Calculated properties

## zinc-blende InP (F-43m), N on P's site next to a vacancy of In, charge -2, spin 1/2, about Cs symmetry, nucleus: P with 4 In at 2.56 to 2.58 Å, 4.06 Å from the atom with the most spin, mean of 2 alike
DD-PBE0 on HSE06 geometries results
remark: the isotropic part lacks core polarization
isotropic ³¹P hyperfine coupling a: 31.3 MHz
axial ³¹P hyperfine coupling b (A∥ = a + 2b): 15.9 MHz

## zincblende GaP (F4̄3m), O-H pair (O_P–Hᵢ), charge +1, spin 1/2, about Cs symmetry, nucleus: P with 4 Ga at 2.33 to 2.36 Å, 2.33 Å from the atom with the most spin, mean of 2 alike
HSE06 results
remark: this charge is never the stable one; the isotropic part lacks core polarization
isotropic ³¹P hyperfine coupling a: 46.6 MHz
axial ³¹P hyperfine coupling b (A∥ = a + 2b): 15.2 MHz